Calculated properties

## reaction Ru(cymene)(chd)* → Ru(cymene)* + chd* on Ru(10-15) precovered with 5.9 NH per nm², 1.69 nm² cell, chd: 1,3-cyclohexadiene, cymene: p-cymene
harmonic transition-state theory on r2SCAN+rVV10//rev-vdW-DF2 results
remark: the same calculation in rev-vdW-DF2 missed its lab check on clean surfaces' barriers; the layer rearranges into a higher form than its reference, and a lower one may exist; an adsorbate's ring lies on the surface, and has nearly left its metal; an adsorbed state may be short-lived; the search may have missed a lower arrangement of the layer; may be too fast, as any rise to the separated fragments isn't counted
log10 of the forward rate constant in s⁻¹ (200 °C): 9.3
log10 of the forward rate constant in s⁻¹ (300 °C): 10.0
log10 of the forward rate constant in s⁻¹ (400 °C): 10.5

## diamond-cubic Ge in #227, substitutional Si atom paired with O in an interstitial position, at the measured lattice, charge 0, Cs symmetry, local vibrational mode: the 4th highest of 4, an asymmetric Ge-Si-Ge stretch
DFT (r2SCAN) results
harmonic wavenumber: 406 cm-1
harmonic wavenumber (³⁰Si in place of ²⁸Si at the defect's Si): 395 cm-1

## H replacing one Si atom in the outermost atomic layer of the Si-terminated (112) surface of tetragonal MoSi<sub>2</sub>, including vacancy formation, with H sitting at the side of the vacancy
BEEF-vdW on rescaled rev-vdW-DF2 geometries results
remark: the same calculation in rev-vdW-DF2 missed its lab check on pure metals
substitution energy (H taken from gaseous ½ H2, Si returned to solid Si): 0.61 eV
segregation energy (from the like site 4.4 Å deep, negative if this site is favored): -2.02 eV

## wurtzite ZnO in P63mc, Sn on Zn's site, net spin 0 μB at charge +2 and 1 μB at charge +1
DD-r2SCAN results
remark: such values missed their lab check
vertical photoionization energy (electron release from charge +1): 1.09 eV
vertical emission energy if radiative (hole capture at charge +1): 2.26 eV

## a-InGaZnO (In:Ga:Zn = 2:1:2), O atom (bonded to 1 In, 1 Ga and 2 Zn; 3.04 Å from the defect) at an O vacancy holding one H (charge +1; as H on metal; the missing O was bonded to 2 In and 1 Ga; nearest metals In at 2.0 Å, Ga at 2.0 Å, In at 2.1 Å, Ga at 3.2 Å and Zn at 3.6 Å)
HSE06 on r2SCAN geometries results
remark: such values missed their lab check; a learned potential made the glass; includes a lasting rearrangement of the glass; the sign means little, as η is near 1
quadrupole coupling C_Q of ¹⁷O: 2.37 MHz

## Si(100)-(2×1):Cl with one Cl per dimer Si atom, one impact of a neutral 25 eV Ne atom, normal incidence, impact parameter 1.91 Å to Si (1.2 Å below the top) and 0.14 Å to another Si (2.5 Å below the top), slab at 0 K, depths below the host's highest atom, negative above it
r2SCAN molecular dynamics results
remark: one trajectory, not a mean
kinetic energy of the slab (at 351.2 fs): 4.93 eV
kinetic energy of the slab (at 393.2 fs): 3.89 eV

## wurtzite AlN, Ga-on-Al substitution paired with an Al monovacancy, charge -1, spin 1, about C1 symmetry, nucleus: N with 2 Al at 1.86 Å and 1 Ga at 1.92 Å, 3.53 Å from the atom with the most spin
hybrid DFT (HSE06) results
net p spin on the atom (in its PAW sphere): 0.512 electrons

## gallium zinc oxide (amorphous, 5 Ga per 1 Zn), Ga atom (bonded to 4 O; 3.47 Å from the defect) at an O vacancy holding one H (charge -1; as H on metal; the missing O was bonded to 3 Ga; nearest metals Ga at 1.5 Å, Ga at 1.5 Å, Ga at 1.8 Å, Ga at 3.3 Å and Ga at 3.5 Å)
DFT (r2SCAN) results
remark: such values missed their lab check; a learned potential made the glass; metals trap two of the electrons
quadrupole coupling C_Q of ⁷¹Ga: -16.6 MHz
field-gradient asymmetry η: 0.87

## bare GaN(10-10), C atom (bonded to H and 2 C; one of 4 alike) of intact adsorbed MgCp2, coverage 1.01 per nm²
PBEsol ΔSCF on r2SCAN+rVV10 geometries results
remark: its lab check passed, but had no case like this; partly dissociated, with a bond stretched by over 18%
core-level C 1s binding energy (from the vacuum level of the adsorbate-free surface, calibrated to one measured line): 289.51 eV

## zincblende ZnS, S monovacancy, total magnetic moment 0 μB for q = +2 and 1 μB for q = +1
DD-r2SCAN results
remark: one charge is never the lowest (negative U)
transition level above valence band (+2/+1): 2.30 eV
transition level below conduction band (+2/+1): 1.64 eV

## elementary step Al(N(CH<sub>3</sub>)<sub>2</sub>)(C5H5)* -> Al(C5H5)* + N(CH<sub>3</sub>)<sub>2</sub>* over Al-terminated NiAl(100)
optB88-vdW//rev-vdW-DF2 results
remark: this method puts whole depositions too far uphill; an adsorbate's ring lies on the surface, and has nearly left its metal
reaction energy (each species adsorbed separately): 0.17 eV

## OH-functionalized amorphous InGaZnO<sub>4</sub> (6.9 groups/nm²), reaction O-H* + Zr(NMe2)4 → O-Zr(NMe2)3* + HNMe2 (first ligand exchange), periodic cell with a 1.16 nm² cross section
RPBE//r2SCAN+rVV10 results
remark: not checked against measurements; crowded by its periodic images; one patch of a glass that a learned potential made
adsorption energy before reaction (negative if bound): 0.19 eV